Computed values

| Formula | Symmetry | System | Method | Result |
|---|---|---|---|---|
| Sr2TiNbO6 | P4/mmm | +2.25% shear strain between [110] and [001] | PBEsol | avg. NN distance r_NN 2.133 Å; min. Sr–1NN distance 2.770 Å; distance from Sr to its farthest first-shell neighbor 2.833 Å |
| CeTe3 | - | sheet, +2% biaxial strain in its plane | LDA | avg. NN distance r_NN 3.155 Å; thickness d from the bottommost to the topmost atom 8.784 Å; min. Te–1NN distance 3.124 Å; distance from Te to its farthest first-shell neighbor 3.245 Å |
| orthorhombic TaAgCs2S4 | Fddd | +3% [001] uniaxial strain, lateral dimensions fixed | PBEsol | avg. NN distance r_NN 2.630 Å; min. Ta–1NN distance 2.290 Å; distance from Ta to its farthest first-shell neighbor 2.290 Å |
| tetragonal AuTi3La2Si4 | P-4m2 | lattice fixed to that of La2Mn3AuSi4 | LDA | avg. NN distance r_NN 2.512 Å; Ti-site bond length averaged over the 4 nearest neighbours 2.472 Å |
| orthorhombic CuIr | Cmmm | lattice fixed to that of CoCu | PBEsol | avg. NN distance r_NN 2.402 Å; Ir-site bond length averaged over the 14 nearest neighbours 2.590 Å |
| TaIrO4 | Cmmm | on the lattice of TaNbO4 | PBE | avg. NN distance r_NN 2.040 Å; Ir-site bond length averaged over the 6 nearest neighbours 2.082 Å |
| tetragonal NiMnCoFe3 | P4mm | +2.4% shear deformation between [001] and [110] | LDA | avg. NN distance r_NN 2.376 Å; min. Ni–1NN distance 2.398 Å; distance from Ni to its farthest first-shell neighbor 2.486 Å |
| tetragonal TiZr2HfO8 | I-42m | (110) plane strained biaxially by -3%, remaining dimensions unchanged | PBEsol | avg. NN distance r_NN 1.955 Å; min. Hf–1NN distance 2.100 Å; distance from Hf to its farthest first-shell neighbor 2.187 Å |
| TiReS4 | - | sheet | PBE | avg. NN distance r_NN 2.394 Å; thickness d from the bottommost to the topmost atom 3.087 Å; cell parameter a 3.202 Å; b lattice parameter 5.642 Å; Ti-site bond length averaged over the 6 nearest neighbours 2.428 Å |
| monoclinic NbLiP3O10H | C2 | lattice fixed to that of LiVP3O10H | PBEsol | avg. NN distance r_NN 1.527 Å; Nb-site bond length averaged over the 6 nearest neighbours 2.059 Å |
| orthorhombic Mo2WSi6 | C222 | +1.6% [010] uniaxial strain, lateral dimensions fixed | PBEsol | avg. NN distance r_NN 2.562 Å; min. Mo–1NN distance 2.570 Å; distance from Mo to its farthest first-shell neighbor 2.678 Å |
| rhombohedral Sb2SeTe2 | R3m | +2% [11-20] uniaxial strain, lateral dimensions fixed | r2SCAN+D3(BJ) | avg. NN distance r_NN 2.944 Å; min. Sb–1NN distance 2.805 Å; distance from Sb to its farthest first-shell neighbor 3.187 Å |
| B20 MnSi | P2_13 | +1.6% [111] uniaxial strain, lateral dimensions fixed | LDA | avg. NN distance r_NN 2.254 Å; min. Mn–1NN distance 2.248 Å; distance from Mn to its farthest first-shell neighbor 2.760 Å |
| Sn2ZrHfTe8 | - | two-dimensional (2D) nanosheet, in-plane ε_xx = ε_yy = +0.75% | r2SCAN | avg. NN distance r_NN 2.905 Å; thickness d from the bottommost to the topmost atom 3.614 Å; min. Hf–1NN distance 2.849 Å; distance from Hf to its farthest first-shell neighbor 2.964 Å |
| hexagonal HfN | P6_3/mmc | (0001) plane strained biaxially by +3%, remaining dimensions unchanged | PBEsol | avg. NN distance r_NN 2.300 Å; min. Hf–1NN distance 2.300 Å; distance from Hf to its farthest first-shell neighbor 2.300 Å |
| PbO | - | two-dimensional (2D) nanosheet | PBEsol | avg. NN distance r_NN 2.324 Å; thickness d from the bottommost to the topmost atom 2.390 Å; cell parameter a 3.986 Å; Pb-site bond length averaged over the 4 nearest neighbours 2.324 Å |